DFT results

formula	symmetry	method	result
Cs2RbRuO4	C2	r2SCAN meta-GGA	electrons per atom (filled shells, O 2p) 5.0; band centre from the valence band top (filled shells, O 2p) -3.93 eV
LiTi2N3	Immm	HSE06 hybrid DFT	theoretical band gap 1.00 eV
Au8In2Bi	P-1	r2SCAN meta-GGA	elastic constant (C44) 15.3 GPa; elastic constant (C55) 16.5 GPa; elastic constant (C66) 12.0 GPa; elastic constant (C14) -0.9 GPa; elastic constant (C15) 6.5 GPa; elastic constant (C16) 0.3 GPa
Mg4CsP3	#123	r2SCAN+rVV10	theoretical band gap 1.69 eV